PBEsol+U predicts that Cs2F6MgZn (space group Fm-3m, no. 225) has an energy of mixing from CsMgF3 and CsZnF3 in the Pm-3m structure of 0.697 meV/atom.